Calculated properties

Cd$_{4}$GeTe$_{5}$ in R-3m; r²SCAN+SOC; electronic density of states near the Fermi level (within about 0.2 eV): 0.210 states/eV per atom
CaB$_{2}$S$_{4}$ in Cccm; GGA-PBEsol (remark: without LO-TO splitting); ω$_{max}$(Γ): 799 cm-1
PdCu4Ag in F-43m; GGA-PBEsol; heat of formation: 0.01 eV per atom
In$_{4}$SnC$_{2}$Se in P-6m2; WC; atomic volume: 19.2 A^3/atom
Ru$_{2}$NiAl$_{4}$ in R-3m; HSE06 hybrid DFT; bulk modulus: 161 GPa
TaMo3SSe7 in Pm; r²SCAN+D3(BJ); heat of formation: -0.82 eV per atom
Hf$_{2}$Ir$_{2}$Co$_{2}$InGa in P-4m2, -2% biaxial strain in the (001) plane; OFR2; calculated bandgap energy: 0.00 eV
Ca$_{2}$Hf$_{7}$O$_{16}$ in R-3; GGA-PBEsol; average electron effective mass: 2.90 m_e